Computed values

Crystal	Space group	System	Method	Remark	Result	observed
tetragonal Zr8Ge8Sb2AsTe5	P4mm	-	r2SCAN	-	shear modulus G 67 GPa; modulus of elasticity 163 GPa	-
(311) cubic YIrCuIn surface	F-43m	-	r2SCAN	perhaps lowered by a distortion	surface formation energy 1.19 J/m2	-
(0001) hexagonal Zr4C3Te2 surface	P63/mmc	-	r2SCAN	-	WF 4.55 eV	-
InSbSe	Pm	-	r2SCAN+rVV10	-	magnetization M 0.00 μB per atom	-
rhombohedral NdMo6S8	R-3	-	r2SCAN	-	cell volume per atom 18.6 Å3/atom	-
V6TcRu	I4/mmm	(114) surface	r2SCAN	-	WF 4.70 eV	-
LaAlN2	Pnma	-	RPBE	-	E_ads(C) from RPBE 3.06 eV	-
tetragonal SrPb2Bi	P4/mmm	-	r2SCAN+rVV10	-	cell volume per atom 31.3 Å3/atom	-
KCuZnTiSe3S	Ama2	P on S's site	r2SCAN, against HSE06's band edges	-	acceptor level position above E_v 0.60 eV; depth ΔE of the deepest defect level from the closer of E_c and E_v 0.60 eV; acceptor-related emission peak energy 1.58 eV; classical capture barrier 2.02 eV	-
monoclinic CsKC4Bi3Se	Pm	-	r2SCAN+rVV10	-	theoretical band gap 0.00 eV	-
rhombohedral LiSbTe2	R-3m	-	r2SCANh	-	theoretical band gap 1.29 eV	-
(001) triclinic Ir6Pd2B8Br3 surface	P-1	-	r2SCAN	-	surface formation energy 0.02 J/m2	-
Hf3SiC2	P63/mmc	-	r2SCAN	-	shear modulus G 137 GPa; modulus of elasticity 332 GPa	-
YNi4Zn2	I4/mmm	-	r2SCAN	-	D_calc 8.01 g/cm³; formation energy with respect to competing phases 100 meV per atom; cohesive energy per atom 3.93 eV/atom; density of states at the Fermi level 0.66 per eV per atom	-
tetragonal Ba2La8Al2Sb2O3	I4/mmm	-	r2SCAN+rVV10	-	D_calc 6.02 g/cm³; formation energy with respect to competing phases 20 meV per atom; cohesive energy per atom 5.14 eV/atom	-
CsCl-type rubidium bromide	Pm-3m	-	PBEsol	-	D_calc 4.07 g/cm³; formation energy with respect to competing phases 27 meV per atom	RbBr (NaCl type, Fm-3m): density 3.357 g/cm³ (powder, 300 K, X-ray diffraction)
tetragonal Pt4Al	I4/m	-	r2SCAN	-	heat of formation -0.48 eV/atom	-
cubic Li3CuF6	Ia-3	-	r2SCAN+U	-	magnetization M 0.00 μB per atom	-
La2Co14B	P42/mnm	-	r2SCAN	-	largest atomic magnetic moment 1.94 Bohr magnetons; J_s 1.17 T; Fermi-level spin polarization magnitude 56 %; energy gain of the FM state over the most stable alternative spin configuration 25 meV per magnetic atom	saturation magnetisation 0.74 T (powder, 300 K)
triclinic LiCu5Mg3Zn4Al4Se16	P1	-	r2SCAN	-	theoretical band gap 1.15 eV	-
InGaAs2	Pna21	-	r2SCAN	-	shear modulus G 36 GPa; modulus of elasticity 92 GPa	-
rhombohedral Ti3TeS4	R-3m	-	r2SCAN	-	magnetization M 0.01 μB per atom	-
triclinic TlSb3(N3)12	P1	-	r2SCAN+rVV10	-	cell volume per atom 13.6 Å3/atom	-
(10-14) calcite-type sodium nitrate surface	-	-	r2SCAN+rVV10	-	ionisation energy 6.78 eV	-
Li6MnO4	P42/nmc	-	r2SCAN+U	-	magnetization M 0.00 μB per atom	-
AgHg2GaS4	I-42m	-	r2SCAN	-	heat of formation -0.42 eV/atom	-
orthorhombic RhCuAl2	Cmme	-	r2SCAN+rVV10	-	bulk elastic modulus 178 GPa	-
tetragonal Mn4Fe3CuAs4	P-42m	-	r2SCAN	-	magnetization M 0.67 μB per atom	-
monoclinic CuPS2	C2/c	-	r2SCAN+rVV10	-	cell volume per atom 18.7 Å3/atom	-
(0001) hexagonal Al2W3N6 surface	P6322	-	r2SCAN	-	WF 4.28 eV	-
(111) monoclinic Ba12V4O19 surface	C2/m	-	r2SCAN	-	surface formation energy 0.57 J/m2	-
tetragonal NaTaN2	I-42d	-	r2SCAN	-	cell volume per atom 15.6 Å3/atom	-